First-principles data

With r²SCAN+rVV10, we obtain for In3ZrF7 (P1) an elastic constant (C11) of 34.0 GPa, an elastic constant (C12) of 17.4 GPa, an elastic constant (C13) of 13.4 GPa, an elastic constant (C22) of 34.7 GPa, an elastic constant (C23) of 16.8 GPa and an elastic constant (C33) of 34.4 GPa.

With r²SCAN, we obtain for La2SbS5 (Pbam) a mean Bader charge (La) of 1.93 e, a mean Bader charge (Sb) of 1.46 e and a mean Bader charge (S) of -1.06 e.

Calculations on V4O7F5 (P1) with HSE06 yield a calculated least direct gap of 2.83 eV.

With r²SCAN+U, we obtain for K2CePuO4 (P2/m) a site moments (Ce) of 0.94 μB and a site moments (Pu) of 4.43 μB.

With r²SCAN+rVV10, we obtain for Ag2In2SiSe6 (Cc) an elastic constant (C11) of 63.9 GPa, an elastic constant (C12) of 28.6 GPa, an elastic constant (C13) of 20.2 GPa, an elastic constant (C22) of 52.2 GPa, an elastic constant (C23) of 26.3 GPa and an elastic constant (C33) of 63.0 GPa.

With r²SCAN+U, we obtain for Ca3Ni3PdO8 (R-3m) a nearest neighbours (Pd–O) of 2.03 Å, a nearest neighbours (Ni–O) of 2.13 Å and a nearest neighbours (Ca–O) of 2.30 Å.

Calculations on Mg2MnSnO6 (R3) with r²SCAN+U yield an elastic constant (C15) of -5.0 GPa.

Calculations on H2SO4 (P21/c) with r²SCAN+rVV10 yield a formation energy of -1.23 eV per atom. In the lab, H2SO4 (phase not stated) shows a formation enthalpy of -193.1 kcal/mol (from rhombic sulfur and gaseous elements).

Calculations on RuRh6Pt (P4/mmm) with r²SCAN yield a nearest neighbours (Rh–Rh) of 2.66 Å, a nearest neighbours (Ru–Rh) of 2.66 Å and a nearest neighbours (Rh–Pt) of 2.69 Å.

Calculations on LaCo2Si (Cmcm) with r²SCAN yield an absorption of a small sphere in water (400 to 700 nm) of 17 μm²/μm³ and an absorption of a small sphere in water (700 to 1350 nm) of 4.3 μm²/μm³.

Calculations on TiNb5Mo6 (Immm) with r²SCAN yield a reflectance (450 nm) of 56 %, a reflectance (550 nm) of 55 %, a reflectance (633 nm) of 57 % and a reflectance (650 nm) of 58 %.

With r²SCAN, we obtain for Ca3Ni6GaB2 (R-3m) a nearest neighbours (Ni–B) of 1.99 Å, a nearest neighbours (Ni–Ga) of 2.61 Å, a nearest neighbours (Ca–Ni) of 2.93 Å and a nearest neighbours (Ca–Ca) of 3.01 Å.